r²SCAN gives Hf3TaC4 in #123 a room-temperature resistivity of 16.9 μΩ cm.
MS2 predicts that Hf4C3N in #221 has a DOS near EF (about ±0.2 eV) of 0.172 states/eV per atom.
SevenNet-l3i5+D3(BJ) (machine-learned potential) gives Tl2Ga2Se3Te in #160 a Voigt–Reuss–Hill shear modulus of 9.04 GPa, a Hill Young's modulus EH of 24.30 GPa, a single-crystal elastic constant C11 of 57.13 GPa, a single-crystal elastic constant C12 of 27.73 GPa, a single-crystal elastic constant C13 of 12.04 GPa and a single-crystal elastic constant C33 of 32.05 GPa.
PET-OMAD-S+D3(BJ) (machine-learned potential) gives Ga5Al2NAs6 in #160 (remark: without LO-TO splitting) a top zone-centre optical mode of 587 cm-1.
AM05 predicts that CsCl-type TiRe has a DOS near EF (about ±0.2 eV) of 0.741 states/eV per atom and a mean Fermi speed of 6.314 10⁵ m/s.
AM05 gives TiNbMoPt in #216 a DOS near EF (about ±0.2 eV) of 0.951 states/eV per atom and a mean Fermi speed of 3.314 10⁵ m/s.
HSE gives MgCaO2 in #166 (in the unit cell of MgCdO2) a calculated lowest direct band-gap energy E_dir of 6.267 eV.
HSE predicts that NaBiHf2O6 in #44 (+2% uniaxial deformation along [001], cell otherwise fixed) (remark: without LO-TO splitting) has a top zone-centre optical mode of 797 cm-1.